Computed values

Formula	Symmetry	System	Theory	Remark	Result
ScHfNi4Si2	Amm2	-	HSE	-	DOS near E_F (about ±0.2 eV) 0.325 states/eV per atom
Sn2Te2Se	Cmc21	-0.75% uniaxial strain along [100]	BEEF-vdW	-	DOS near E_F (about ±0.2 eV) 0.512 states/eV per atom
V2W2Mo3	C2/m	-	r²SCAN	-	DOS near E_F (about ±0.2 eV) 0.484 states/eV per atom
tetragonal Ni3 Rh5	I4̄m2, no. 119	keeping the Co₅Ni₃ lattice	HSEsol	-	DOS near E_F (about ±0.2 eV) 1.002 states/eV per atom
tetragonal Al3 Fe2 Pt1	P4/mmm, no. 123	ε_[100] = +2%, uniaxial	GGA-PBEsol	-	DOS near E_F (about ±0.2 eV) 0.704 states/eV per atom; spin polarisation near the Fermi level -43.56 %; maximum local spin moment 0.296 μ_B; elastic strain energy 1.440 meV atom⁻¹; uniaxial stress (tension positive) 2.009 GPa
tetragonal C2 Mo3	P4/mbm, no. 127	keeping the Mo₃B₂ lattice	GGA-PBEsol	-	DOS near E_F (about ±0.2 eV) 0.759 states/eV per atom
orthorhombic Co1 Pt2 W1	Cmcm, no. 63	-	HSE	-	DOS near E_F (about ±0.2 eV) 0.412 states/eV per atom; spin polarisation near the Fermi level -4.24 %; maximum local spin moment 2.300 μ_B
Y3Sc3RhPbSi	P-6	-3.6% biaxial strain in the (0001) plane, other dimensions held	MS2	doubtful: the average over energy may be far from the value at the Fermi level itself, and can even change the other way	DOS near E_F (about ±0.2 eV) 0.983 states/eV per atom
Cu2ZnSi2	C2/m	+2% biaxial strain in the (001) plane	HSE	-	DOS near E_F (about ±0.2 eV) 0.253 states/eV per atom; direction-averaged in-plane stress σ_ip (positive for tension) 3.332 GPa
tetragonal Sn1 V2	I4/mmm, no. 139	+4.5% equibiaxial strain in (001)	BLYP	-	DOS near E_F (about ±0.2 eV) 0.582 states/eV per atom; mean Fermi velocity ⟨v_F⟩ 2.935 10⁵ m/s
trigonal Bi1 Cd1 K1 Na1 Sb1 Zn1	P3m1, no. 156	-	DFT-LDA	-	DOS near E_F (about ±0.2 eV) 0.099 states/eV per atom
cubic Fe1 Ni2 Sb1	Fm3̄m, no. 225	-	r²SCAN	not the ground state	DOS near E_F (about ±0.2 eV) 0.620 states/eV per atom; mean Fermi velocity ⟨v_F⟩ 4.139 10⁵ m/s; spin polarisation near the Fermi level -42.65 %; G_Hill 39.87 GPa; E_Hill 110.6 GPa; C11 184.6 GPa